First-principles data

tetragonal K2TaO3F (No. 107) by hybrid DFT (HSE06) -> computed smallest direct band-gap energy Eg,dir 4.72 eV
L12 La3In (Pm-3m) by DFT (r2SCAN) -> E_f -0.39 eV/atom
hexagonal hafnium palladium germanide (HfPdGe) (No. 186) by DFT (r2SCAN) -> E_f -0.78 eV/atom
BaCuSbSe3 (Cmcm) by r2SCAN+rVV10 -> E_f -0.98 eV/atom
trigonal lanthanum silver cadmium antimonide (LaAgCdSb2) (No. 156) by r2SCAN+rVV10 -> E_f -0.65 eV/atom
monoclinic vanadium dioxyfluoride (VO2F) (No. 5) by r2SCAN+rVV10 -> computed energy gap 2.03 eV
hexagonal titanium molybdenum arsenide (TiMoAs) (No. 189) by DFT (r2SCAN) -> E_f -0.67 eV/atom
S3O3F10 (P1) by r2SCAN+D4 -> E_f -1.70 eV/atom
monoclinic BaRu2O5F2 (No. 5) by DFT (r2SCAN) -> maximum local moment m_max 1.19 μ_B, saturation magnetic polarisation Js 0.00 T, energy change from FM to the most stable non-FM ordering -252 meV per magnetic atom
tetragonal strontium nickel oxide (SrNi2O2) (No. 141) by DFT (r2SCAN) -> computed energy gap 0.00 eV
AlSiTe3 (P-31m) by DFT (r2SCAN) -> computed energy gap 1.51 eV
TaTc3 (Pm-3m), no spin by DFT (r2SCAN) -> crystallographic density Dx 12.97 g cm⁻³, cohesive energy Ec 6.65 eV/atom, total DOS at the Fermi energy 1.075 per eV per atom